Calculated properties

Q: What does PBEsol give for La4 O10 Pd3 (space group I4/mmm, tetragonal) (remark: doubtful)?
A: The electronic density of states near the Fermi level (within about 0.4 eV) is 0.156 states/eV per atom.

Task: estimate the PBE result for Co7 Mo3 W3 (space group R3m, rhombohedral).
Answer: electronic density of states near the Fermi level (within about 0.4 eV) 1.123 states/eV per atom, spin polarization around the Fermi energy -4.28 % and max. atomic spin moment m_s 0.769 μ_B

Task: estimate the PBE result for TiWCN (space group Cm).
Answer: electronic density of states near the Fermi level (within about 0.4 eV) 0.409 states/eV per atom

Task: estimate the vdW-DF-cx result for Mo4 Si10 V1 (space group I4/mmm, tetragonal) (+1.6% uniaxial strain along [001]).
Answer: electronic density of states near the Fermi level (within about 0.4 eV) 0.203 states/eV per atom

Task: estimate the r2SCAN result for N3 Ti1 Zr2 (space group P21/m, monoclinic) (-2% biaxial strain in the (010) plane).
Answer: electronic density of states near the Fermi level (within about 0.4 eV) 0.339 states/eV per atom

Task: estimate the LDA result for Ba2 Ca2 Cu3 Hg1 O8 (space group P4/mmm, tetragonal).
Answer: electronic density of states near the Fermi level (within about 0.4 eV) 0.155 states/eV per atom

Task: estimate the PBE result for ordered Mo0.75W0.25Si2 (space group Immm, orthorhombic) (+1% biaxial strain in the (010) plane).
Answer: electronic density of states near the Fermi level (within about 0.4 eV) 0.125 states/eV per atom, ΔE vs. the undeformed cell 3.776 meV/atom and half-trace of the in-plane stress tensor (compression negative) 4.595 GPa

Task: estimate the PBEsol result for Al4 C4 Ti1 (space group P-3m1, trigonal) (on the lattice of Al4ZrC4).
Answer: electronic density of states near the Fermi level (within about 0.4 eV) 0.149 states/eV per atom

Task: estimate the GFN1-xTB (tight binding) result for Mo3 S8 V1 (space group Pmm2, orthorhombic) (-0.5% biaxial strain in the (010) plane) (remark: doubtful: it relaxed to a cell whose proportions differ from the given one's by over 8%).
Answer: electronic density of states near the Fermi level (within about 0.4 eV) 0.452 states/eV per atom, ΔE vs. the undeformed cell 0.376 meV/atom and half-trace of the in-plane stress tensor (compression negative) -0.840 GPa

Q: What does r2SCAN give for Co3 Ni1 Si8 (space group Cmmm, orthorhombic) (at 5 GPa)?
A: The electronic density of states near the Fermi level (within about 0.4 eV) is 0.233 states/eV per atom.

Task: estimate the PBE result for P1 V1 Zr1 (space group Pnma, orthorhombic) (-0.5% biaxial strain in the (100) plane).
Answer: electronic density of states near the Fermi level (within about 0.4 eV) 0.507 states/eV per atom

Q: What does PBE give for Co4 Fe7 Ni3 (space group P4/mmm, tetragonal) (at 16 GPa)?
A: The electronic density of states near the Fermi level (within about 0.4 eV) is 1.052 states/eV per atom, the spin polarization around the Fermi energy is -65.09 % and the max. atomic spin moment m_s is 2.613 μ_B.

Task: estimate the PBE result for Nb2 O9 Pb3 Zr1 (space group P4mm, tetragonal) (+0.8% uniaxial strain along [001]).
Answer: electronic density of states near the Fermi level (within about 0.4 eV) 0.294 states/eV per atom

Q: What does revTPSS give for C1 N5 V5 Zr1 (space group P3m1, trigonal) (-1% biaxial strain in the (0001) plane)?
A: The electronic density of states near the Fermi level (within about 0.4 eV) is 0.408 states/eV per atom.

Q: What does AM05 give for CrNbN2 (space group P4/mmm)?
A: The electronic density of states near the Fermi level (within about 0.4 eV) is 0.475 states/eV per atom, the spin polarization around the Fermi energy is 7.23 % and the max. atomic spin moment m_s is 2.318 μ_B.

Task: estimate the PBE result for C1 N2 Nb1 Ti2 (space group Amm2, orthorhombic) (+1% biaxial strain in the (100) plane).
Answer: electronic density of states near the Fermi level (within about 0.4 eV) 0.393 states/eV per atom

Q: What does PBEsol give for TiV2NbO8 (space group Cmm2)?
A: The electronic density of states near the Fermi level (within about 0.4 eV) is 0.384 states/eV per atom, the spin polarization around the Fermi energy is 82.58 % and the max. atomic spin moment m_s is 1.373 μ_B.

Q: What does PBEsol give for Mo1 P1 (space group P4/nmm, tetragonal)?
A: The electronic density of states near the Fermi level (within about 0.4 eV) is 0.445 states/eV per atom and the relative energy E_rel (reference: P63/mmc structure) is 145.1 meV/atom.

Q: What does LDA give for Fe1 Ge1 Si1 (space group Fmmm, orthorhombic) (+1.5% biaxial strain in the (001) plane)?
A: The electronic density of states near the Fermi level (within about 0.4 eV) is 0.460 states/eV per atom and the max. atomic spin moment m_s is 1.275 μ_B.

Q: What does PBEsol give for ordered Ta0.5Nb0.5C (space group P-6, hexagonal)?
A: The electronic density of states near the Fermi level (within about 0.4 eV) is 0.583 states/eV per atom.

Task: estimate the r2SCAN+D3(BJ) result for AlB5P6 (space group Amm2).
Answer: electronic density of states near the Fermi level (within about 0.4 eV) 0.050 states/eV per atom

Q: What does PBE give for Ni7Al2Ga2 (space group P-6m2) (-2% biaxial strain in the (0001) plane)?
A: The electronic density of states near the Fermi level (within about 0.4 eV) is 0.594 states/eV per atom, the ΔE vs. the undeformed cell is 12.05 meV/atom and the half-trace of the in-plane stress tensor (compression negative) is -7.914 GPa.

Q: What does r2SCAN give for Mg14 Na1 Nb1 (space group P-6m2, hexagonal) (+3% biaxial strain in the (11-20) plane, other dimensions held)?
A: The electronic density of states near the Fermi level (within about 0.4 eV) is 0.525 states/eV per atom.

Task: estimate the LDA result for C1 Ge1 Si2 (space group P3m1, trigonal) (+0.5% biaxial strain in the (0001) plane).
Answer: electronic density of states near the Fermi level (within about 0.4 eV) 0.178 states/eV per atom